Computed values

Calculations on the etch step (*N)2(*NH)SiF + HF(g) → (*N)(*NH)SiF2 + *NH (HF breaking the Si-N back bond (to *N)) on β-phase Si3N4 (0001) surface functionalized with OH at 6.0 groups/nm² and NH at 6.0 groups/nm² (cell area 1.50 nm²) with RPBE//r2SCAN+rVV10 (remark: r2SCAN+rVV10 missed its lab check on barriers; a higher saddle may lie on the way; the saddle may be that of another motion; the surface is metastable, as it has a lower form) yield a ΔE‡ relative to the adsorbed reactants of 1.45 eV.
With rev-vdW-DF2//r2SCAN+rVV10, we obtain for the etch step (*Ge)3GeH + N2O(g) → (*Ge)2GeH-O-*Ge + N2(g) (N2O inserting O into the Ge-Ge back bond) on H-terminated Ge(111) (one H per surface Ge atom) (cell area 1.25 nm²) (remark: r2SCAN+rVV10 missed its lab check on barriers; a lower path may exist) a ΔE‡ relative to the adsorbed reactants of 1.92 eV, a transition state energy ETS referenced to the free reactants of 1.77 eV, an energy barrier for the back reaction from the adsorbed product complex of 3.78 eV and an effective barrier (largest energy rise from an earlier to a later state along the pathway, including desorption) of 1.92 eV.
Calculations on the etch step (*O)2SiF2 + Cl2(g) → (*O)SiClF2 + *OCl (Cl2 breaking the Si-O back bond) on amorphous SiO2 surface with an F coverage of 4.1 nm⁻² (site with one Si atom initially bonded to two F (1.56, 1.58 Å) and two O (1.60, 1.61 Å), 1.45 nm² surface cell) with ωB97M-V//r2SCAN+rVV10 with a CCSD(T) cluster correction (remark: r2SCAN+rVV10 missed its lab check on barriers; a lower path may exist; one patch of a glass that a learned potential made; one site of one small amorphous model; the surface is metastable, as it has a lower form) yield an intrinsic barrier from the adsorbed state of 3.52 eV, an apparent activation barrier relative to the separated reactants of 3.15 eV, a reverse barrier of 1.68 eV and an overall activation energy, taken as the largest climb from any state to a later one of 3.52 eV.
Calculations on the etch step *OH + *OH → *O + H2O(g) (H2O forming from OH and a neighbouring OH; once the site has reacted with 2 HCl) on bare amorphous Al2O3 (at a site with one O that starts bonded to H at 0.97, Al at 1.85, Al at 1.88 and Al at 2.40 Å, whose 0.97 Å bond breaks, 1.11 nm² cell) with HSE06-D3(BJ)//r2SCAN+rVV10 (remark: not checked against measurements; one patch of a glass that a learned potential made; the initial surface may have a lower form) yield an activation energy of 1.44 eV and an energy barrier for the back reaction from the adsorbed product complex of 0.22 eV.
With r2SCAN+rVV10, we obtain for the ligand transfer O* + Hacnac → O-H* + acnac* (acnac = 4-iminopent-2-en-2-olate), which hands acnac to a top Ga atom (originally bonded to 3 O) on clean (010)-oriented β-Ga2O3 slab (1.37 nm² supercell) (remark: not checked against measurements; no saddle was found; the barrier from the intact adsorbed state is unknown; the surface is metastable, as it has a lower form) an activation barrier relative to the initial state of 0.00 eV.
With rev-vdW-DF2//r2SCAN+rVV10, we obtain for the reaction SiH2Cl* → SiH2* + Cl* (decomposition of an adsorbed fragment; the group's Cl moves to a surface Si atom that is three or more bonds from its site, and its Si atom bonds to a surface Si atom that is two bonds from its site) at the two atoms of one dimer (Si-SiH2Cl and Si-Cl) on otherwise clean Si(001)-(2×1) surface (2.36 nm² supercell) (remark: r2SCAN+rVV10 missed its lab check on barriers; a state with two lone dangling bonds may have a lower, spin-polarized form; the reference surface relaxed to a lower form) an activation energy of 0.49 eV and a reverse barrier of 0.78 eV.
With r2SCAN+rVV10, we obtain for the reaction Si-O + NH3 → Si-NH2 + H-O of one molecule with one Si-O bond in Si44O66 model of amorphous SiOₓ with x = 1.5 (at the bond with the lowest-energy activated complex found) (remark: barely checked against measurements; the glass is a bond-switching model; probably about 0.2 eV too low, to judge by coupled cluster on molecules) an activation barrier ΔE‡ referenced to the molecule's most stable precursor state at the bond of 1.04 eV.
With rev-vdW-DF2//r2SCAN+rVV10, we obtain for the etch step Cl2(g) → 2 Cl (together on the site's own Si), with the surface's Ge-Si (the named bond) and Si-Cl parted, and Ge-Cl formed (the first reaction of Cl2 near the Si-Ge back bond of (*Ge)(*Si)SiCl2; once the site has reacted with 1 Cl2) on Si0.5Ge0.5(100)-(2×1), with one Cl on each dimer atom (1.22 nm² cell) (remark: r2SCAN+rVV10 missed its lab check on barriers; a higher saddle may lie on the way; another bond may react more easily; includes the strain of a crowded layer; one random arrangement of the alloy) an intrinsic barrier from the adsorbed state of 0.65 eV, an apparent activation barrier relative to the separated reactants of 0.45 eV, a reverse barrier of 2.35 eV and an overall activation energy, taken as the largest climb from any state to a later one of 0.65 eV.
With RPBE//r2SCAN+rVV10, we obtain for the reaction BCl3 → BCl2* + Cl* (dissociative adsorption) on adsorbate-free Pt(111) (1.07 nm² supercell) (remark: r2SCAN+rVV10 missed its lab check on barriers; its electronic state is in doubt) a forward reaction barrier from the adsorbed state of 0.00 eV, a relative energy of the transition state (zero = separated reactants) of 0.37 eV, a reverse barrier of 0.13 eV and an overall reaction barrier, maximum energy rise from any state to a subsequent state of 0.38 eV.
With rev-vdW-DF2//r2SCAN+rVV10, we obtain for the reaction Ti(OiPr)4 → Ti(OiPr)3* + OiPr* (dissociative adsorption) on bare TiN(100) (1.16 nm² cell) (remark: r2SCAN+rVV10 missed its lab check on barriers; a structure isn't fully relaxed; crowded by its periodic images) a forward reaction barrier from the adsorbed state of 1.64 eV, a relative energy of the transition state (zero = separated reactants) of -2.15 eV, a reverse barrier of 0.49 eV and an overall reaction barrier, maximum energy rise from any state to a subsequent state of 1.64 eV.
With RPBE//r2SCAN+rVV10, we obtain for the reaction O-H* + O-GaEt2* → (O)2GaEt* + C2H6 (later ligand exchange; following O-H* + GaEt3 → O-GaEt2* + C2H6; the grafted Ga is bonded to one O and one OH of the surface) on bixbyite In2O3(111) ALD starting surface with 3.4 bridging hydroxyls (OH) per nm² (1.78 nm² supercell) (remark: r2SCAN+rVV10 missed its lab check on barriers; a lower path may exist) an activation energy of 1.49 eV and a reverse barrier height with respect to the products in their adsorbed state of 1.40 eV.
Calculations on the reaction ZnEt2 → ZnEt* + Et* (dissociative adsorption) on bare amorphous InGaZnO4 (1.16 nm² cell) with r2SCAN+rVV10 (remark: this method missed its lab check on barriers; no saddle was found; one patch of a glass that a learned potential made; the barrier from the intact adsorbed state is unknown) yield an Ea from the initial state of the path of 0.00 eV.